First-principles data

Formula & Space group & Functional & Result \\
\hline
NaLaRu$_4$As$_4$ & P4mm & DFT-r2SCAN & shear modulus 24 GPa; Young's modulus 68 GPa \\
HfFeSi$_3$ & Immm & DFT-r2SCAN & density 7.45 g/cm³; energy above competing phases 59 meV/atom; cohesive energy 5.46 eV/atom; states at Fermi level 0.25 per eV per atom \\